[HISS] monoclinic HfO2 [P21/c], C on O's site next to Sn on Hf's site, on the O site with 4 Hf neighbours at a mean 2.20 Å, net spin 2 μB at charge 0 and 1 μB at charge -1, in a metastable form at charge 0 (remark: one charge is never the lowest (negative U); the host also self-traps holes; such values missed their lab check): Eem for hole capture at q = -1 (vertical, if radiative) = 2.23 eV, vertical absorption energy for exciting a valence band electron to the defect at charge 0 = 4.39 eV